Computed values

With rev-vdW-DF2, we obtain for the band of the antisymmetric deformation of SiH3 bonded to Si (4 modes per cell) at the reacting site after the step Si2H6(g) → SiH3* + SiH3* (at an adatom and the nearest rest atom (bare Si and bare Si)) on clean Si(111)-2×2 with adatoms (1.5 nm² cell) (remark: not checked against measurements; the product may have lower forms) an absolute IR intensity A per cell (E-field perpendicular to the surface) of 0.2 km/mol. With binary-encounter-Bethe (BEB) theory on Hartree-Fock orbitals with an ωB97M-V threshold, we obtain for gaseous GeOCl2 (name: dichlorooxogermanium) (remark: not checked against measurements) an electron energy at the ionization cross section maximum of 77 eV.